Computed values

[HSE06 hybrid DFT] TiTaMnNi (F-43m), +1% biaxial strain in the (001) plane: calculated band gap = 0.00 eV
[DFT-LDA] HfNiPtZn (No. 216) (remark: without LO-TO splitting): highest zone-center phonon frequency = 172 cm-1
[HSE06 hybrid DFT] Mn2AlPd9 (P-3m1): net magnetic moment = 0.88 μB/atom
[r2SCAN meta-GGA] ordered Mg0.5Zn0.5SiAs2 (No. 7): mean electron effective mass = 0.31 m_e